{"formula": "AlB3N3Sb", "sg": "Cm", "xc": "r²SCAN", "⟨d⟩ from the Sb site to its 3 NNs [Å]": 2.669}